(Mg, Mo)-codoped t-HfO₂ (P42/nmc) with dopants on 6.25% and 6.25% of cation sites, respectively (relaxed lattice parameters and positions (zero stress), one Hf₂₈Mg₂Mo₂O₆₄ SQS, no configurational averaging) was studied in DFT-LDA (remark: not checked against measurements; the tetragonal cell is distorted, and is tetragonal only on average), where its shortest axis of the pseudocubic unit cell equals 5.019 Å, its b_pc (a_pc ≤ b_pc ≤ c_pc) equals 5.019 Å and its longest edge of the pseudocubic cell equals 5.092 Å.

monoclinic HfO₂ (P21/c) alloyed with Y and Mo at 12.5% and 6.25% of the metal sites, respectively (relaxed lattice parameters and positions (zero stress), one Hf₂₆Y₄Mo₂O₆₄ SQS, no configurational averaging) was studied in DFT (r2SCAN) (remark: not checked against measurements), where its shortest axis of the pseudocubic unit cell equals 5.145 Å, its b_pc (a_pc ≤ b_pc ≤ c_pc) equals 5.206 Å and its longest edge of the pseudocubic cell equals 5.321 Å.

Hf₀.₂₅Zr₀.₇₅O₂ with the monoclinic P21/c structure and 6.25% cationic substitution by Si (relaxed lattice parameters and positions (zero stress), one Zr₂₃Hf₇Si₂O₆₄ SQS, no configurational averaging) was studied in DFT (PBEsol) (remark: not checked against measurements), where its shortest axis of the pseudocubic unit cell equals 5.134 Å, its b_pc (a_pc ≤ b_pc ≤ c_pc) equals 5.150 Å and its longest edge of the pseudocubic cell equals 5.340 Å.

non-polar orthorhombic (Pbcn) ZrO2 with S on 3.12% of the anion sites (fully relaxed Zr₃₂O₆₂S₂ supercell) was studied in r2SCAN+rVV10 (remark: not checked against measurements), where its shortest axis of the pseudocubic unit cell equals 5.073 Å, its b_pc (a_pc ≤ b_pc ≤ c_pc) equals 5.206 Å and its longest edge of the pseudocubic cell equals 5.613 Å.

centrosymmetric orthorhombic (Pbcn) HfO₂ with Ti dopants on 12.5% of the metal sites (epitaxial constraint: polar phase (111), biaxial strain +2%, orientation of lowest energy for this phase, 1 SQS, Hf₂₈Ti₄O₆₄) was studied in r2SCAN+rVV10 (remark: not checked against measurements), where its shortest axis of the pseudocubic unit cell equals 4.953 Å, its b_pc (a_pc ≤ b_pc ≤ c_pc) equals 5.134 Å and its longest edge of the pseudocubic cell equals 5.507 Å.

(Sc, H)-codoped ZrO₂ in the antipolar Pbca structure (3.12% cation and 1.56% anion substitution, respectively) (relaxed lattice parameters and positions (zero stress), one Zr₃₁ScO₆₃H SQS, no configurational averaging) was studied in DFT-LDA (remark: not checked against measurements), where its shortest axis of the pseudocubic unit cell equals 4.985 Å, its b_pc (a_pc ≤ b_pc ≤ c_pc) equals 5.032 Å and its longest edge of the pseudocubic cell equals 5.205 Å.

Within DFT (r2SCAN), the tetragonal (P42/nmc) phase of HfO₂ with cation-site Al on 3.12% of cation sites and anion-site H on 1.56% of anion sites (relaxed lattice parameters and positions (zero stress), one Hf₃₁AlO₆₃H SQS, no configurational averaging) (remark: not checked against measurements; the tetragonal cell is distorted, and is tetragonal only on average) is found to have a shortest axis of the pseudocubic unit cell of 5.053 Å, a b_pc (a_pc ≤ b_pc ≤ c_pc) of 5.077 Å and a longest edge of the pseudocubic cell of 5.219 Å.

orthorhombic antipolar HfO₂ (space group No. 61, Pbca) containing calcium on 3.12% and niobium on 6.25% of its cation sites (relaxed lattice parameters and positions (zero stress), one Hf₂₉Nb₂CaO₆₄ SQS, no configurational averaging) was studied in DFT (r2SCAN) (remark: not checked against measurements), where its shortest axis of the pseudocubic unit cell equals 5.005 Å, its b_pc (a_pc ≤ b_pc ≤ c_pc) equals 5.066 Å and its longest edge of the pseudocubic cell equals 5.230 Å.